GGA-PBEsol run on Ti₅Se₃S [Cm] finished: density of states within about 0.4 eV of the Fermi level = 0.732 states/eV per atom, energy of mixing from Ti5Se4 and Ti5S4 in the I4/m structure = 1.999 meV/atom
GGA-PBEsol run on Zr2GaSb3 [P-4m2], neutral Zr-on-Sb antisite (9-fold site), 24-atom cell finished: density of states within about 0.4 eV of the Fermi level = 0.546 states/eV per atom
r2SCAN+SOC run on YPd₃AuB [P3̄1m] finished: density of states within about 0.4 eV of the Fermi level = 0.369 states/eV per atom
HISS run on Mg₃Y₃PtGa₂ [P31m], neutral Y-on-Mg antisite, 27-atom cell finished: density of states within about 0.4 eV of the Fermi level = 0.467 states/eV per atom
r2SCAN+SOC run on Zr₅Ti₅Ge₆ [Amm2] finished: density of states within about 0.4 eV of the Fermi level = 0.587 states/eV per atom
GGA-PBEsol run on TiCo2Pt [P42/mmc] finished: density of states within about 0.4 eV of the Fermi level = 0.965 states/eV per atom, spin polarisation near the Fermi level = -37.93 %, largest spin moment on one atom = 0.950 μB
rVV10 run on 2H-TaS2 [P63/mmc], Ge substituting for S, 1 in 16 finished: density of states within about 0.4 eV of the Fermi level = 0.631 states/eV per atom
r2SCAN meta-GGA run on YbRhIn₅ [P4/mmm], neutral C interstitial, 28-atom cell (remark: doubtful: the average over energy may be far from the value at the Fermi level itself, and can even change the other way) finished: density of states within about 0.4 eV of the Fermi level = 1.016 states/eV per atom